At the DFT-r2SCAN level, an O atom (bonded to 2 Ga and 1 Zn; 2.69 Å from the defect) at an O vacancy holding one H (charge +1; as H on metal; the missing O was bonded to 3 Ga; nearest metals Ga at 1.6 Å, Ga at 2.2 Å, Ga at 2.7 Å, Zn at 3.2 Å and Ga at 3.5 Å) in amorphous Ga-Zn oxide (Ga:Zn = 2:1) (remark: not checked against measurements; a learned potential made the glass; without the cell's charged background, about 0.2 eV higher per unit of positive charge; with the core hole its sign may differ) shows an O 1s binding energy shift without final-state effects, relative to the O average in the defect-free film of 0.06 eV and a ΔE_B(O 1s, initial state) with respect to the same site in the defect-free cell of -0.04 eV. At the DFT-r2SCAN level, an O atom (bonded to 2 Ga and 1 Zn; 2.73 Å from the defect) at an O vacancy holding two H (charge 0; as two H on metals; the missing O was bonded to 3 Ga; nearest metals Ga at 2.1 Å, Ga at 2.3 Å, Ga at 2.9 Å, Zn at 3.0 Å and Ga at 3.2 Å) in amorphous InGaZnO_x (In/Ga/Zn molar ratio 1/4/1) (remark: not checked against measurements; a learned potential made the glass; includes a lasting rearrangement of the glass; with the core hole its sign may differ) shows an O 1s binding energy shift without final-state effects, relative to the O average in the defect-free film of 0.07 eV and a ΔE_B(O 1s, initial state) with respect to the same site in the defect-free cell of -0.29 eV. At the DFT-r2SCAN level, an O atom (bonded to 3 Ga; 3.98 Å from the defect) at interstitial H (charge -1; as H on metal; nearest metals Zn at 1.6 Å, Zn at 1.7 Å, Ga at 3.2 Å, Ga at 3.2 Å and Ga at 3.5 Å) in amorphous Ga-Zn-O with Ga:Zn = 1:1 (remark: not checked against measurements; a learned potential made the glass; usually not the lowest form at this charge; includes a lasting rearrangement of the glass; without the cell's charged background, about 0.2 eV higher per unit of positive charge; with the core hole its sign may differ) shows an O 1s binding energy shift without final-state effects, relative to the O average in the defect-free film of 0.46 eV and a ΔE_B(O 1s, initial state) with respect to the same site in the defect-free cell of 0.08 eV. According to DFT-r2SCAN, an O atom (bonded to 2 Ga and 2 Zn; to 2 Ga and 1 Zn without the defect; 2.85 Å from the defect) at an O vacancy (charge 0; the missing O was bonded to 1 Ga and 3 Zn; nearest metals Zn at 1.6 Å, Zn at 1.7 Å, Ga at 1.8 Å, Zn at 2.3 Å and Zn at 3.5 Å) in amorphous Ga-Zn-O with Ga:Zn = 1:2 (remark: not checked against measurements; a learned potential made the glass; with the core hole its sign may differ) has an O 1s binding energy shift without final-state effects, relative to the O average in the defect-free film of 0.43 eV and a ΔE_B(O 1s, initial state) with respect to the same site in the defect-free cell of 0.25 eV. At the DFT-r2SCAN level, an O atom (bonded to 1 In, 1 Ga and 1 Zn; 3.35 Å from the defect) at interstitial H (charge -1; as a hydroxyl; nearest metals Ga at 2.4 Å, Zn at 2.6 Å, In at 3.0 Å, Ga at 3.1 Å and Ga at 3.5 Å) in amorphous InGaZnO_x (In/Ga/Zn molar ratio 1/2/1) (remark: not checked against measurements; a learned potential made the glass; it may ionize in a larger cell; metals trap two of the electrons, and in HSE06 such forms are almost never as stable as charge +1; without the cell's charged background, about 0.2 eV higher per unit of positive charge; with the core hole its sign may differ) shows an O 1s binding energy shift without final-state effects, relative to the O average in the defect-free film of -0.80 eV and a ΔE_B(O 1s, initial state) with respect to the same site in the defect-free cell of -0.41 eV. At the DFT-r2SCAN level, an O atom (bonded to 2 In and 2 Zn; 3.31 Å from the defect) at interstitial H (charge -1; as H on metal; nearest metals Zn at 1.6 Å, In at 1.9 Å, Zn at 2.7 Å, Zn at 3.0 Å and Zn at 3.1 Å) in amorphous In-Zn-O with In:Zn = 1:3 (remark: not checked against measurements; a learned potential made the glass; usually not the lowest form at this charge; without the cell's charged background, about 0.2 eV higher per unit of positive charge; with the core hole its sign may differ) shows an O 1s binding energy shift without final-state effects, relative to the O average in the defect-free film of -0.04 eV and a ΔE_B(O 1s, initial state) with respect to the same site in the defect-free cell of -0.04 eV. According to DFT-r2SCAN, an O atom (bonded to 4 In; 3.83 Å from the defect) at interstitial H (charge +1; as a hydroxyl; nearest metals In at 2.6 Å, In at 2.6 Å, In at 2.6 Å, In at 2.8 Å and Zn at 2.8 Å) in amorphous In-Zn-O with In:Zn = 5:1 (remark: not checked against measurements; a learned potential made the glass; includes a lasting rearrangement of the glass; without the cell's charged background, about 0.2 eV higher per unit of positive charge; with the core hole its sign may differ) has an O 1s binding energy shift without final-state effects, relative to the O average in the defect-free film of 0.02 eV and a ΔE_B(O 1s, initial state) with respect to the same site in the defect-free cell of -0.07 eV. According to DFT-r2SCAN, an O atom (bonded to 2 Ga and 1 Zn; 2.40 Å from the defect) at an O vacancy holding one H (charge -1; as H on metal; the missing O was bonded to 3 Ga and 1 Zn; nearest metals Ga at 1.6 Å, Ga at 1.7 Å, Ga at 2.3 Å, Zn at 2.6 Å and Ga at 3.4 Å) in amorphous Ga-Zn-O with Ga:Zn = 5:1 (remark: not checked against measurements; a learned potential made the glass; metals trap two of the electrons; without the cell's charged background, about 0.2 eV higher per unit of positive charge; with the core hole its sign may differ) has an O 1s binding energy shift without final-state effects, relative to the O average in the defect-free film of -0.53 eV and a ΔE_B(O 1s, initial state) with respect to the same site in the defect-free cell of -0.15 eV.